At the DFT (r2SCAN) level, an O atom (bonded to 2 Ga and 1 Zn; 3.62 Å from the defect) at an O vacancy (charge +2; the missing O was bonded to 2 Ga and 2 Zn; nearest metals Zn at 2.1 Å, Ga at 2.3 Å, Ga at 2.4 Å, Zn at 2.4 Å and Ga at 2.9 Å) in a-InGaZnO4 (low density, 5.53 g/cc) (remark: not checked against measurements; a learned potential made the glass; without the cell's charged background, about 0.2 eV higher per unit of positive charge; with the core hole its sign may differ) shows an initial-state O 1s core-level shift (CLS) from the mean O binding energy in the defect-free film of 0.69 eV and a change in the atom's initial-state O 1s binding energy on introducing the defect of 0.17 eV.